First-principles data

WC run on CrTiCN [Cm, #8] finished: near-Fermi-level density of states (DOS, window half-width ≈ 0.4 eV) = 0.384 states/eV per atom, highest spin magnetic moment among all atomic sites = 1.664 μ_B